Formula, Space group, Case, Method, Remark, Result, experiment
Ga2GeO5, "Pnnm, No. 58", -, r2SCAN, -, calculated density 4.94 g/cm3; ΔE vs. competing phases 14 meV atom⁻¹; cohesive energy 4.94 eV atom⁻¹, density = 4.98 g/cm³
NiMnP2O7, C2, -, "HSE06, on the structure from r2SCAN+U", -, optical dielectric constant 3.01, -
Mn6Co5Ge, Cmmm, -, "r2SCAN+DMFT at 600 K with a fixed double counting, paramagnetic, with an assumed rate for phonons", -, DMFT-calculated specific electrical resistance at 600 K 142 uOhm cm; paramagnetic-state thermoelectric power at 600 K from dynamical mean-field theory 3 μV/K, -
Ba4SnSb, "I4mm, No. 107", -, r2SCAN+rVV10, -, calculated density 5.02 g/cm3; ΔE vs. competing phases 76 meV atom⁻¹; cohesive energy 3.41 eV atom⁻¹; electronic density of states at the Fermi level N(EF) 0.49 per eV per atom, -
HoOF, "R-3m, No. 166", -, HSE06, 4f levels left out, computed Eg^dir 6.77 eV; computed Eg (with SOC) 6.74 eV, -
AgZnGaSe3, "Cm, No. 8", -, r2SCAN+rVV10, -, V/N 23.8 Å³ per atom, -
NbO(PO4), "Cc, No. 9", (201) facet, r2SCAN, -, surface energy γ 1.09 J/m^2, -
Sc3GaS6, "R3, No. 146", -, Boltzmann equation in r2SCAN, -, "r2SCAN BTE coherent share of κ_lat at room temperature 30.00 %; ratio of maximum to minimum directional lattice thermal conductivity at room temperature from the Boltzmann transport equation with the r2SCAN functional 1.14; lattice thermal conductivity along the least conductive direction at room temperature (BTE, r2SCAN) 1.37 W/m-K; mean relative spectral width of the phonon modes at room temperature from Boltzmann transport theory at the r²SCAN level 4.90 %; r2SCAN direction-averaged lattice thermal conductivity κL at room temperature 1.44 W/m-K", -
Sr3Au2, "R-3, No. 148", (10-11) facet, r2SCAN, -, vacuum work function 2.71 eV, -
Rb2TcBr6, "Fm-3m, No. 225", -, r2SCAN+rVV10, -, computed energy gap 1.78 eV, -
Ca2BiF, P4/nmm, -, r2SCAN, -, E_f -1.98 eV atom⁻¹, -
Ti2Sn3O10, "P21, No. 4", -, r2SCAN, -, computed energy gap 2.36 eV, -
YCuSb2, "P4/nmm, No. 129", (103) facet, r2SCAN, -, vacuum work function 4.28 eV, -
Ca2Pd4As3, "I-4m2, No. 119", (116) facet, r2SCAN, -, surface energy γ 0.93 J/m^2, -
monoclinic Li2ZrO3, -, (110) facet, r2SCAN, -, surface energy γ 0.98 J/m^2, -
Mg4CdSe5, "P3m1, No. 156", (11-20) facet, r2SCAN+rVV10, -, ionization potential (IP) 6.21 eV, -